Simulation summary

compound	symmetry	case	theory	remark	formation energy relative to the most stable Ir site in the extreme Ru-rich limit, where a native defect has zero formation energy [eV]	formation energy relative to the most stable Ir site in the extreme Al-rich limit, where a native defect has zero formation energy [eV]	defect formation energy relative to the lowest-energy Ir site, with chemical potentials halfway between their extremes [eV]
AlRu	Pm3̄m, #221	Ir-on-Al substitution (IrAl)	GGA-PBEsol	not checked against measurements; it's magnetic in only some functionals	0.75	3.02	1.89